| formula | symmetry | system | theory | remark | result | experimental value |
|---|---|---|---|---|---|---|
| GeSi2O6 | C222, no. 21 | - | rigid-ion Morse (force field) | - | atomic volume 14.9 Å3/atom | - |
| zinc-blende AlP | - | +2.4% strain applied along the [110] axis | DFT-PBE | - | lowest q = 0 optical phonon frequency ν_opt (minus sign if imaginary) 418.1 cm^-1 | - |
| GaAlP2 | P-4m2, no. 115 | +0.5% equibiaxial strain in (001) | GFN1-xTB (tight binding) | - | atomic volume 22.1 Å3/atom | - |
| Mo2CrN3 | Cmc21, no. 36 | -1.2% equibiaxial strain in (001) | DFT (LDA) | - | D(E) averaged from about 0.4 eV below to about 0.4 eV above EF 0.610 states/eV per atom | - |
| HfVO4 | P21, no. 4 | - | DFT-PBE | - | atomic volume 11.4 Å3/atom | - |
| SnSiO4 | Pmn21 | +0.75% biaxial strain in the (100) plane | rigid-ion Morse (force field) | - | energy difference ΔE with respect to the unstrained lattice 1.625 meV per atom; mean in-plane stress (negative in compression) 3.404 GPa | - |
| hcp Cu | - | at p = 9 GPa | DFT (LDA) | - | calculated bandgap 0.00 eV | Cu (phase not stated) at ambient pressure: band gap = 0 eV (a metal, no gap) |
| MgSnGe2As4 | Cm, no. 8 | - | DFT (LDA) | doubtful | D(E) averaged from about 0.2 eV below to about 0.2 eV above EF 0.138 states/eV per atom | - |